Computed values

1. Cu2MgY2 [P4/mbm, tetragonal], r2SCAN-relaxed structure: HSE06 + Boltzmann transport with a constant mean free path (remark: the same calculation in r2SCAN missed its lab check; the mean Hall coefficient's sign depends on the scattering that is assumed) weak-field ordinary Hall coefficient at 295 K with the magnetic field along the a axis -0.757 ×10⁻¹⁰ m³/C, RH (ordinary, B → 0, B ∥ c, T = 295 K, negative if electron-like) 0.681 ×10⁻¹⁰ m³/C, directional mean of the ordinary Hall coefficient for ωcτ ≪ 1 at 295 K (RH < 0 for electrons) -0.278 ×10⁻¹⁰ m³/C
2. PbY3C [Pm-3m, cubic], r2SCAN-relaxed structure: r²SCAN + SOC + Boltzmann transport with a constant mean free path (remark: the same calculation in r2SCAN missed its lab check) weak-field ordinary Hall coefficient at 295 K -6.62 ×10⁻¹⁰ m³/C